Simulation summary

- AuZn [P2₁3, #198], neutral vacant Au site, 32-atom cell, Zn-rich growth conditions: PET-OMAD-S (machine-learned potential) E_form 0.49 eV
- Ru₂SnZr [P4/mmm, #123], neutral O at an interstitial site, 32 atoms per supercell, pure elements as reference: BLYP (remark: doubtful: it includes the strain energy of another functional's geometry) E_form -0.16 eV
- CoLaMnO₇Sr₂ [I4mm, #107], neutral vacant O site (next to 1 Co), 48 atoms per supercell, pure elements as reference: r2SCAN E_form 3.28 eV
- Ir₄MgY [F4̄3m, #216], neutral Y-on-Ir antisite, 24 atoms per supercell, pure elements as reference: HSE06 (remark: doubtful: it includes the strain energy of another functional's geometry) E_form 0.79 eV
- Al₆CuIr [P4/mmm, #123], neutral vacant Ir site, 32 atoms per supercell, pure elements as reference: HSE06 (remark: doubtful: it includes the strain energy of another functional's geometry) E_form 2.31 eV
- Al₇Cu₂NiPt₂ [Cm, #8], neutral Al-on-Cu antisite (next to 5 Al and 3 Ni), 36 atoms per supercell, pure elements as reference: HSE06 (remark: doubtful: it includes the strain energy of another functional's geometry) E_form 0.05 eV
- AsCu₂K₄Sb [Amm2, #38], neutral interstitial K, 32 atoms per supercell, pure elements as reference: PET-OMat-S (machine-learned potential) E_form 1.40 eV
- WRuIr2O8 [Cmm2], neutral Ir vacancy (site 2 of 2), 24-atom cell, from the pure elements: PBEsol E_form 0.57 eV
- Br₂ClZr [Amm2, #38], neutral vacant Cl site, 32 atoms per supercell, pure elements as reference: HSE06+D3(BJ) (remark: doubtful: it includes the strain energy of another functional's geometry) E_form 4.66 eV
- C₂Ge₃ [I4̄m2, #119], neutral vacant Ge site (site 4 of 4), 50-atom cell, Ge-rich growth conditions: r2SCAN+SOC (remark: doubtful: it includes the strain energy of another functional's geometry) E_form -4.56 eV
- ordered Hf₀.₇₅Ti₀.₂₅N [Cmmm, #65], neutral vacant N site (next to 4 Hf and 2 Ti), 32 atoms per supercell, pure elements as reference: r2SCAN (remark: doubtful) E_form 3.41 eV
- Ta3MoS7Se [R3m], neutral Ta vacancy (site 3 of 3), 36-atom cell, from the pure elements: OFR2 (remark: doubtful: it includes the strain energy of another functional's geometry) E_form 5.71 eV